Simulation summary

When Oᵢ in monoclinic ZrO₂ (P2₁/c) (charge +1, spin 1/2, about C1 symmetry, nucleus: O with 1 O at 1.36 Å and 3 Zr at 2.20 to 2.38 Å, 1.36 Å from the atom with the most spin) is calculated with DD-PBE0 on HSE06 geometries (remark: this charge is never the stable one), the isotropic ¹⁷O hyperfine coupling a is -18.1 MHz, the axial ¹⁷O hyperfine coupling b (A∥ = a + 2b) is -34.3 MHz, the quadrupole coupling eQVzz/h of ¹⁷O is -15.3 MHz and the net spin on the atom (in its Voronoi cell) is 0.174 electrons. We ran DD-PBE0 on HSE06 geometries on P on O's site in InGaZnO4 (P2/m) (Ga and Zn ordered in rows, charge 0, spin 1/2, on the O site with 2 Ga and 2 Zn at a mean 2.03 Å, about Cs symmetry, nucleus: O with 1 Zn at 1.97 Å and 3 In at 2.15 to 2.17 Å, 3.03 Å from the atom with the most spin) (remark: this charge is never the stable one) and found that its isotropic ¹⁷O hyperfine coupling a is -29.3 MHz, its axial ¹⁷O hyperfine coupling b (A∥ = a + 2b) is -6.98 MHz, its quadrupole coupling eQVzz/h of ¹⁷O is 1.23 MHz and its net spin on the atom (in its Voronoi cell) is 0.046 electrons. We ran PBEsol on HSE06 geometries on Oᵢ in hafnium oxide (HfO₂) (Pca2₁) (charge +1, spin 1/2, about C1 symmetry, nucleus: O with 1 O at 1.32 Å and 3 Hf at 2.15 to 2.85 Å, part of the defect, 1.32 Å from the atom with the most spin) (remark: this charge is never the stable one; the electron may be partly the host's own) and found that its isotropic ¹⁷O hyperfine coupling a is -12.7 MHz, its axial ¹⁷O hyperfine coupling b (A∥ = a + 2b) is -50.8 MHz, its quadrupole coupling eQVzz/h of ¹⁷O is -13.9 MHz and its net spin on the atom (in its Voronoi cell) is 0.291 electrons. We ran r2SCAN on HSE06 geometries on a nearest-neighbor Hᵢ–Hᵢ pair in alpha-Al₂O₃ (charge -1, spin 1/2, about C1 symmetry, nucleus: O with 4 Al at 1.86 to 1.95 Å and 1 H at 2.03 Å, 2.03 Å from the atom with the most spin) (remark: this charge is never the stable one; in a test radical the isotropic part was over 25% off the all-electron value) and found that its isotropic ¹⁷O hyperfine coupling a is -41.6 MHz and its axial ¹⁷O hyperfine coupling b (A∥ = a + 2b) is -9.64 MHz.